DFT results

formula; space group; case; functional; remark; result
a-Si₃N₄ slab terminated by NH₂ (4.3 nm⁻²) and NH (4.3 nm⁻²); -; tetraisopropoxohafnium adsorbed, 2.33 nm² cell; r²SCAN+rVV10; "not checked against measurements; one patch of a glass that a learned potential made; the slab has a lower form"; molecular adsorption energy (negative if bound) -2.09 eV
the gas-phase dissociation RhOCl⁻ → RhCl⁻ + O; -; -; ωB97M-V//ωB97X-D3(BJ); "not checked against measurements; unsure, as CCSD(T) disagrees; spin-contaminated"; dissociation energy at 0 K 5.05 eV
dissociative attachment of a free electron to RhCl₂Br (gas phase, products RhCl₂⁻ and Br); -; -; PBE0-D3(BJ)//ωB97X-D3(BJ); "not checked against measurements; a ground state's spin is unsure"; thermochemical threshold energy at 0 K -1.59 eV
clean Mo(110); -; full inhibitor layer of methanethiol (bound by MeSH → CH3S* + ½ H2), 1.54 nm² cell, 7.8 molecules per nm²; r²SCAN+rVV10; its electronic state is in doubt; "mean length of the S-Mo bonds to the surface 2.46 Å; mean Bader charge of a molecule's largest adsorbed fragment -0.59 e; change in the cell's dipole moment from the uninhibited surface (positive if its positive end points outward) 1.94 e Å"
alpha-quartz SiO2; P3221; B on Si's site next to N on O's site, charge 0, spin 1, about C1 symmetry, nucleus: O with 1 B at 1.42 Å and 1 Si at 1.59 Å, 2.45 Å from the atom with the most spin; DD-PBE0 on HSE06 geometries; "the ground state is unsure; HSE06, which gave the structure, may spread the hole too far"; "isotropic ¹⁷O hyperfine coupling a -1.31 MHz; axial ¹⁷O hyperfine coupling b (A∥ = a + 2b) -2.46 MHz; quadrupole coupling eQVzz/h of ¹⁷O -6.55 MHz; net spin on the atom (in its Voronoi cell) 0.025 electrons"
Si(111) with every top Si atom bearing a single F; -; etch step (*Si)3Si• + IF5(g) → (*Si)3SiF + IF4(g) (the dangling bond taking F from IF5), 1.15 nm² cell; transition-state theory on HSE06-D3(BJ)//r²SCAN+rVV10; "this method missed its lab check on barriers; semilocal DFT tends to lower or remove radicals' barriers"; "log10 of the rate of crossing the barrier in s⁻¹ (from the gas at 1 Torr, per free site, 25 °C) 3.5; log10 of the rate of crossing the barrier in s⁻¹ (from the gas at 1 Torr, per free site, 250 °C) 2.9; log10 of the rate of crossing the barrier in s⁻¹ (from the gas at 1 Torr, per free site, 600 °C) 2.7; log10 of the rate constant of crossing the barrier in s⁻¹ (from the adsorbed state, 25 °C) 9.1; log10 of the rate constant of crossing the barrier in s⁻¹ (from the adsorbed state, 250 °C) 10.7; log10 of the rate constant of crossing the barrier in s⁻¹ (from the adsorbed state, 600 °C) 11.6"
EtCp-covered CoAl(110) with Al/Co termination; -; 0.91 nm² cell; r²SCAN+rVV10//rev-vdW-DF2; "not checked against measurements; the energy of spin polarization is rev-vdW-DF2's; the slab's lower magnetic state isn't used"; mean formation energy per adsorbate (4.4 per nm², against CH4(g) and H2(g)) 6.89 eV
the gas-phase reaction SiH3F → SiHF + H2; -; -; PBE0-D3(BJ); the same calculation in ωB97M-V missed its lab check on main-group barriers; "activation enthalpy at 298 K (one step) 262.3 kJ/mol; activation entropy at 298 K and 1 bar (one step) 17 J/(mol K)"
aluminium; Fm-3m, cubic; Oᵢ diffusion, under 1 bar of O2, as if the solution stayed dilute and no compound formed; r²SCAN + harmonic transition-state theory; "this method missed its lab check on diffusivities; beyond the dilute limit, so only a formal value"; "log10 of the permeability in atoms/(m s) (100 °C) 49.0; log10 of the permeability in atoms/(m s) (400 °C) 35.4; log10 of the permeability in atoms/(m s) (800 °C) 29.2"
amorphous Ta2O5; -; one Ar atom, at one cell's bottleneck, in a ring of 5 Ta and 5 O atoms, centred 1.99 Å from the nearest atom of the undisturbed glass, closest contact Ar to O 2.47 Å; r²SCAN on r²SCAN+rVV10 geometries; "not checked against measurements; a learned potential made the glass; bonds of the glass change"; "barrier to permeation (highest point of the easiest path through the glass, relative to the free gas) 3.56 eV; barrier to diffusion (highest point of the easiest path through the glass, relative to the lowest site) 3.07 eV"
monoclinic zirconium(IV) oxide; P2₁/c, monoclinic; C at an interstitial site, charge +3, spin 1/2, about C1 symmetry, nucleus: O with 1 C at 1.35 Å and 3 Zr at 2.25 to 2.43 Å, 1.35 Å from the atom with the most spin; HSE06; this charge is never the stable one; "principal ¹⁷O hyperfine value (smallest in size) -8.70 MHz; principal ¹⁷O hyperfine value (middle in size) -9.78 MHz; principal ¹⁷O hyperfine value (largest in size) -60.3 MHz; core-polarization part of the isotropic ¹⁷O hyperfine coupling 12.3 MHz"
bare Ru(0001) surface relative to amorphous SiO₂ with 4.1 OH nm⁻²; -; "initial uptake of (1,3-cyclohexadiene)(p-cymene)ruthenium after the inhibitor acetylacetone (enol) (100 Pa; a full layer wherever it stays), precursor at 10 Pa"; transition-state theory on rev-vdW-DF2//r²SCAN+rVV10 (no better than guessing on published processes); "this method missed its lab check on sticking probabilities; first steps on ideal surfaces, not a film's selectivity; one patch of a glass that a learned potential made; the limits are for a further step that takes 1 s or no time; the slab has a lower form; this approach missed its lab check on selectivity; uptake on Ru(0001) is rough; uptake on SiO2 may be too low"; "lower limit of log10 of the uptake rate on Ru(0001) over that on SiO2 (150 °C) -15.4; lower limit of log10 of the uptake rate on Ru(0001) over that on SiO2 (250 °C) -12.4; lower limit of log10 of the uptake rate on Ru(0001) over that on SiO2 (350 °C) -10.3; upper limit of log10 of the uptake rate on Ru(0001) over that on SiO2 (150 °C) -8.6; upper limit of log10 of the uptake rate on Ru(0001) over that on SiO2 (250 °C) -4.4; upper limit of log10 of the uptake rate on Ru(0001) over that on SiO2 (350 °C) -2.3"
V_N near the Si₂N₂O/Si(001) interface; -; 1.7 Å into the amorphous Si2N2O from interface 2, at a site bonded to 3 Si; HISS; "one site in one model; shallow levels aren't counted; a nearby site is lower; a lower state of another sort isn't counted"; "stable charge with the Fermi level at the VBM of Si 1 e; stable charge with the Fermi level at the CBM of Si -1 e"
gas-phase electron-impact dissociative ionization SiHF + e⁻ → H⁺ + SiF + 2e⁻; -; -; r²SCAN-D4//ωB97X-D3(BJ); not checked against measurements; thermochemical threshold energy at 0 K 16.62 eV
gas-phase dissociation Ni(MeCp)(allyl)⁻ → Ni(MeCp)⁻ + allyl; -; -; ωB97M-V//ωB97X-D3(BJ); "not checked against measurements; a ground state's spin is unsure"; dissociation energy at 0 K 2.73 eV
a-InGaZnO (In:Ga:Zn = 1:1:2); -; "O atom (bonded to 1 In and 3 Zn; 3.71 Å from the defect) at an O vacancy holding one H (charge -1; as H on metal; the missing O was bonded to 1 In, 1 Ga and 2 Zn; nearest metals Zn at 2.0 Å, Ga at 2.0 Å, In at 2.1 Å, Zn at 2.3 Å and Zn at 3.4 Å)"; HSE06 on r²SCAN geometries; "such values missed their lab check; a learned potential made the glass; it may ionize in a larger cell; metals trap two of the electrons, and in HSE06 such forms are almost never as stable as charge +1; the sign means little, as η is near 1"; quadrupole coupling C_Q of ¹⁷O -2.34 MHz
indium zinc oxide (amorphous, 1 In per 1 Zn); -; O atom (bonded to 2 In and 1 Zn at 1.89 to 2.14 Å), defect-free, quenched sample 2; LAK on r²SCAN geometries; "such values missed their lab check; a learned potential made the glass"; quadrupole coupling C_Q of ¹⁷O 6.04 MHz
beta-Ga2O3; C2/m; Mo on Ga's site, charge +3, on the Ga site with 4 O at 1.84 to 1.87 Å; r2SCAN; such values missed their lab check; "initial-state O 1s binding-energy shift from the perfect crystal (one atom 1.8 Å from the defect's centre, the 3rd highest in value of 3 sorts there) 2.60 eV; initial-state O 1s binding-energy shift from the perfect crystal (mean over 2 atoms 1.8 Å from the defect's centre, the 2nd highest in value of 3 sorts there) 2.84 eV; initial-state O 1s binding-energy shift from the perfect crystal (one atom 1.8 Å from the defect's centre, the highest in value of 3 sorts there) 3.15 eV; initial-state O 1s binding-energy shift from the perfect crystal (one atom 2.9 Å from the defect's centre) 1.30 eV; initial-state O 1s binding-energy shift from the perfect crystal (mean over 2 atoms 3.3 Å from the defect's centre) 1.00 eV; initial-state O 1s binding-energy shift from the perfect crystal (mean over 2 atoms 3.4 Å from the defect's centre, the lower in value of 2 sorts there) 0.92 eV"
TiN(111) surface with a full O monolayer at bulk-continuation N sites, one in three O present as O-H; -; reaction Mo(cht)(CO)3 → Mo(cht)(CO)2* + CO (Mo(cht)(CO)3 = tricarbonyl(cycloheptatriene)molybdenum), 0.93 nm² cell; RPBE//r²SCAN+rVV10; not checked against measurements; "reaction energy (from the separated reactants to the adsorbed products) 2.13 eV; reaction energy (from the separated reactants to the separated products) 2.03 eV; desorption energy of the gaseous product -0.10 eV"
the reaction CH2C(N)CH2O* → CH2C(CH2)N* + O* on Cu(111); -; -; harmonic transition-state theory on RPBE//rev-vdW-DF2; -; "log10 of the forward rate constant in s⁻¹ (200 °C) 1.3; log10 of the forward rate constant in s⁻¹ (300 °C) 3.4; log10 of the forward rate constant in s⁻¹ (400 °C) 4.9; log10 of the backward rate constant in s⁻¹ (300 °C, per site at unit coverages) 7.8"
O-site N dopant in amorphous InGaZnO (In/Ga/Zn = 10/1/1); -; Fermi level at the conduction band minimum, against ½N2 and ½O2; HSE06; "a learned potential made the glass; not checked against measurements, and a related check on crystals missed"; "standard deviation over sites of the formation energy (charge +1) 0.42 eV; standard deviation over sites of the formation energy (charge -1) 0.31 eV"
amorphous In2O3; -; In atom (bonded to 6 O at 2.09 to 2.41 Å), defect-free, quenched sample 1; r2SCAN; "such values missed their lab check, which had only other elements; a learned potential made the glass"; "quadrupole coupling C_Q of ¹¹⁵In 262 MHz; field-gradient asymmetry η 0.57"
the gas-phase dissociation NiCl2(py) → NiCl2 + pyridine; -; py: pyridine; PBE0-D3(BJ)//ωB97X-D3(BJ); not checked against measurements; bond dissociation energy at 0 K 1.39 eV
Al₂SiO₅ glass; -; reaction Si-O + HF → Si-F + H-O of one molecule with one Si-O bond, at one 1.58 Å bond picked for a low transition state, with the attacked Si bonded to 4 O, and the leaving O to 1 Si and 1 Al at an angle of 142° to the bond; PBE0-D3(BJ) on r²SCAN+rVV10 geometries; "the same calculation in r2SCAN+rVV10 missed its lab check on reaction energies; a learned potential made the glass; other bonds change too; the search is unsure in glasses with a metal; the attacked bond doesn't fully break"; reaction energy (from the free gas and the empty glass, negative if favourable) -0.39 eV